| compound | case | theory | remark | nearest surface Mo distance from adsorbate O [angstrom] | nearest surface Mo distance from adsorbate C [angstrom] | max. O-C bond length (adsorbate) [angstrom] | d(O–H) in the adsorbate [angstrom] |
|---|---|---|---|---|---|---|---|
| COOH adsorbed on Mo(110) precovered with 10.7 F per nm² | 1.12 nm² cell | rev-vdW-DF2 | the layer rearranges into a higher form than its reference, and a lower one may exist; the layer has a lower arrangement that the search missed | 2.15 | 2.18 | 1.38 | 0.98 |